First-principles data

## RuTi (space group Pm3̄m), Sb solute, rich limits set by the pure elements or spontaneous vacancies, ignoring other compounds
PBEsol on r2SCAN geometries results
remark: the same calculation in r2SCAN missed its lab check; this route is in doubt
equilibrium activation energy of diffusion by Ru vacancies, from its most stable site (Ru-rich): 9.13 eV
equilibrium activation energy of diffusion by Ru vacancies, from its most stable site (Ti-rich): 5.15 eV

## ruthenium aluminide (space group Pm3̄m), In solute, rich limits set by the pure elements or spontaneous vacancies, ignoring other compounds
r2SCAN results
remark: this method missed its lab check; this route is in doubt
equilibrium activation energy of diffusion by Ru vacancies, from its most stable site (Ru-rich): 4.23 eV
equilibrium activation energy of diffusion by Al vacancies, from its most stable site (Ru-rich): 5.51 eV
equilibrium activation energy of diffusion by Ru vacancies, from its most stable site (Al-rich): 2.50 eV
equilibrium activation energy of diffusion by Al vacancies, from its most stable site (Al-rich): 9.47 eV

## RuSi (space group Pm-3m), dissolved Cr, rich limits set by the pure elements or spontaneous vacancies, ignoring other compounds
RPBE on r2SCAN geometries results
remark: the same calculation in r2SCAN missed its lab check; may not be converged with the cell's size; this route is in doubt
equilibrium activation energy of diffusion by Ru vacancies, from its most stable site (Ru-rich): 4.53 eV
equilibrium activation energy of diffusion by Ru vacancies, from its most stable site (Si-rich): 4.06 eV